Ta in Im-3m, randomly placed Zn atoms on Ta sites, 3.0 per 100 lattice sites | r2SCAN on PBEsol geometries | approximate Ta share of the projected DOS at the Fermi level: 100 % | approximate Zn share of the projected DOS at the Fermi level: 0.0 %
Ni2 Si1 in Pnma, randomly located silicon vacancy defects (V_Si), 12.0 per 100 lattice sites, i.e. 36% of the Si sublattice, ferromagnetic initialization | GGA-PBEsol (remark: the lattice partly rebuilt itself on relaxing; not fully relaxed) | approximate Si share of the projected DOS at the Fermi level: 3 % | approximate Ni share of the projected DOS at the Fermi level: 97 %
Mo in Im3̄m, random distribution of Ar on the Mo sublattice, N_defects/N_sites = 3.0/100 | r2SCAN on PBEsol geometries | approximate Mo share of the projected DOS at the Fermi level: 99 % | approximate Ar share of the projected DOS at the Fermi level: 1 %
Al in Fm3̄m, random distribution of Mo on the Al sublattice, N_defects/N_sites = 12.0/100 | r2SCAN on PBEsol geometries | approximate Al share of the projected DOS at the Fermi level: 33 % | approximate Mo share of the projected DOS at the Fermi level: 67 %